Simulation summary

formula, space group, case, method, result
Pb2TeI2, P-3m1, carriers: electrons, "a thermal average over PBEsol's bands (fitted to HSE06's, with spin-orbit coupling)", electron conductivity effective mass (HSE06) 0.212 m_e
CsRbAu2, Fm-3m, carriers: electrons, "a thermal average over PBEsol's bands (fitted to HSE06's, with spin-orbit coupling)", electron conductivity effective mass (HSE06) 0.257 m_e
monoclinic CsO2Sb, C2/c, -, a thermal average over PBEsol's bands (fitted to HSE06's), electron conductivity effective mass (HSE06) 1.051 m_e
tetragonal Cl2MgO2Sr2, I4/mmm, carriers: both, a thermal average over PBEsol's bands (fitted to HSE06's), electron conductivity effective mass (HSE06) 0.515 m_e; conductivity effective mass of holes from the HSE06 band structure 1.697 m_e
orthorhombic rubidium scandium indium oxide Rb2ScInO4, Pmma, -, a thermal average over PBEsol's bands (fitted to HSE06's), electron conductivity effective mass (HSE06) 0.362 m_e
beta-GaS, -, -, a thermal average over PBEsol's bands (fitted to HSE06's), electron conductivity effective mass (HSE06) 0.524 m_e
tetragonal Cd2O4Si, I-42m, carriers: electrons, a thermal average over PBEsol's bands (fitted to HSE06's), electron conductivity effective mass (HSE06) 0.375 m_e
rhombohedral potassium thallium fluoride K3TlF4, R3m, carriers: electrons, "a thermal average over PBEsol's bands (fitted to HSE06's, with spin-orbit coupling)", electron conductivity effective mass (HSE06) 2.216 m_e
2H-LiNbS2, P6_3/mmc, carriers: electrons, a thermal average over PBEsol's bands (fitted to HSE06's), electron conductivity effective mass (HSE06) 0.569 m_e
hexagonal potassium niobium telluride KNbTe2, P6_3/mmc, carriers: electrons, "a thermal average over PBEsol's bands (fitted to HSE06's, with spin-orbit coupling)", electron conductivity effective mass (HSE06) 0.714 m_e
cubic potassium lithium gallium fluoride K2LiGaF6, Fm-3m, carriers: electrons, a thermal average over PBEsol's bands (fitted to HSE06's), electron conductivity effective mass (HSE06) 0.659 m_e
PbSb2O6-type CaSb2O6, P-31m, carriers: electrons, a thermal average over PBEsol's bands (fitted to HSE06's), electron conductivity effective mass (HSE06) 0.419 m_e